PBEsol+DMFT run on Ruddlesden-Popper Sr2MnO4, -1.2% biaxial strain in the (100) plane (remark: not the ground state) finished: largest local d moment surviving at long times in the paramagnet = 2.929 μB, largest instantaneous d-shell magnetic moment = 3.135 μB
PBEsol+DMFT run on BaSr3Co2Pd2N2 in Fmmm, +0.5% biaxial strain in the (010) plane finished: largest local d moment surviving at long times in the paramagnet = 1.629 μB, largest instantaneous d-shell magnetic moment = 1.987 μB
PBEsol+DMFT run on Hf4NiGe in I422 finished: largest local d moment surviving at long times in the paramagnet = 0.073 μB, largest instantaneous d-shell magnetic moment = 1.046 μB, quasiparticle mass enhancement 1/Z = 1.040
PBEsol+DMFT run on CuNi4AlP in P4/mmm, on the lattice of PdNi4AlP finished: largest local d moment surviving at long times in the paramagnet = 0.042 μB, largest instantaneous d-shell magnetic moment = 0.986 μB, quasiparticle mass enhancement 1/Z = 1.252
PBEsol+DMFT run on AgMnInTe3 in P1, -3% biaxial strain in the (100) plane finished: largest local d moment surviving at long times in the paramagnet = 4.784 μB, largest instantaneous d-shell magnetic moment = 4.807 μB
PBEsol+DMFT run on Rh2Ni3 in Immm, -1% biaxial strain in the (100) plane finished: largest local d moment surviving at long times in the paramagnet = 0.245 μB, largest instantaneous d-shell magnetic moment = 1.262 μB, quasiparticle mass enhancement 1/Z = 1.641
PBEsol+DMFT run on Fe9SnSi2 in Immm finished: largest local d moment surviving at long times in the paramagnet = 2.325 μB, largest instantaneous d-shell magnetic moment = 2.591 μB
PBEsol+DMFT run on CrAl4 in Im-3m finished: largest local d moment surviving at long times in the paramagnet = 0.053 μB, largest instantaneous d-shell magnetic moment = 1.894 μB, quasiparticle mass enhancement 1/Z = 1.184
PBEsol+DMFT run on Co6In2CN in Fm-3m finished: largest local d moment surviving at long times in the paramagnet = 0.494 μB, largest instantaneous d-shell magnetic moment = 1.492 μB, quasiparticle mass enhancement 1/Z = 1.971
PBEsol+DMFT run on Sc2RuIr in P4/mmm finished: largest local d moment surviving at long times in the paramagnet = 0.061 μB, largest instantaneous d-shell magnetic moment = 1.421 μB, quasiparticle mass enhancement 1/Z = 1.041
PBEsol+DMFT run on Sc3Ni2Zn in P4/mmm, +2.4% biaxial strain in the (100) plane finished: largest local d moment surviving at long times in the paramagnet = 0.069 μB, largest instantaneous d-shell magnetic moment = 1.009 μB, quasiparticle mass enhancement 1/Z = 1.113
PBEsol+DMFT run on CuRuCo4Ni4 in P2/m finished: largest local d moment surviving at long times in the paramagnet = 0.932 μB, largest instantaneous d-shell magnetic moment = 1.662 μB, quasiparticle mass enhancement 1/Z = 2.258
PBEsol+DMFT run on CuPtF6 in R-3 finished: largest local d moment surviving at long times in the paramagnet = 0.950 μB, largest instantaneous d-shell magnetic moment = 0.985 μB
PBEsol+DMFT run on TiCuAl2 in P4/mmm finished: largest local d moment surviving at long times in the paramagnet = 0.160 μB, largest instantaneous d-shell magnetic moment = 1.675 μB, quasiparticle mass enhancement 1/Z = 1.142
PBEsol+DMFT run on LiMgPdSn-type MnCoNiAl finished: largest local d moment surviving at long times in the paramagnet = 3.392 μB, largest instantaneous d-shell magnetic moment = 3.577 μB
PBEsol+DMFT run on WHfNbO6 in P312, on the lattice of WHfTiO6 finished: largest local d moment surviving at long times in the paramagnet = 0.528 μB, largest instantaneous d-shell magnetic moment = 1.591 μB, quasiparticle mass enhancement 1/Z = 1.226